{"formula": "Nb2AlSiGe", "sg": "Imm2", "xc": "r²SCAN+SOC", "atomic volume [Å3/atom]": 16}
{"formula": "CuAu-type InGaP2", "case": "+1% uniaxial strain along [001]", "xc": "r2SCAN", "atomic volume [Å3/atom]": 23}